Computed values

diamond cubic Si (Fd-3m), Nb interstitial defect, charge +1, spin 1, about C3v symmetry, nucleus: Si with 4 Si at 2.34 to 2.46 Å and 1 Nb at 2.81 Å, 2.81 Å from the atom with the most spin, mean of 3 alike by HSE06 (remark: sensitive to the k-mesh) => Voronoi spin population of the atom 0.054 electrons, p-orbital spin population in the atom's PAW sphere 0.011 electrons, integrated d spin density inside the atomic PAW sphere 0.002 electrons
4H-SiC (P63mc), O interstitial defect, 4H polytype, charge -1, spin 1/2, about Cs symmetry, nucleus: Si with 4 C at 1.87 to 1.89 Å, 2.73 Å from the atom with the most spin, mean of 2 alike by PBEsol on HSE06 geometries (remark: this charge is never the stable one; probably depends on the cell's size) => Voronoi spin population of the atom 0.044 electrons
monoclinic HfO2 (P21/c), interstitial Ni, charge -1, spin 1/2, about C1 symmetry, nucleus: Hf with 7 O at 2.06 to 2.32 Å and 1 Ni at 2.56 Å, 2.56 Å from the atom with the most spin by PBEsol on HSE06 geometries (remark: this charge is never the stable one) => Voronoi spin population of the atom 0.103 electrons
β-Si3N4, Si self-interstitial, charge +3, spin 1/2, about Cs symmetry, nucleus: N with 3 Si at 1.76 to 1.80 Å, 2.29 Å from the atom with the most spin by r2SCAN on HSE06 geometries => Voronoi spin population of the atom 0.125 electrons